Calculations on interstitial N near the interface of SiO2 on Si3N4 (1.3 Å into the amorphous Si3N4 from interface 1, bonded to 1 N + 1 Si at charge +1, bonded to 1 N + 2 Si at charge -1) with r2SCAN meta-GGA (remark: one site in one model; the glass itself may hold the carrier; the same calculation in HSE06 missed its lab check) yield a transition level above valence band of amorphous Si3N4 (+1/0) of 0.05 eV.